Computed values

* Al at the Σ5 symmetric tilt grain boundary with [001] tilt axis and (310) GB plane in bcc Mo, 0.78 nm² per solute atom: RPBE (remark: only its sign in r2SCAN was checked against measurements) ΔW_sep per solute atom (Rice-Wang), solute at the most stable site of either fracture surface, negative for embrittlement -0.99 eV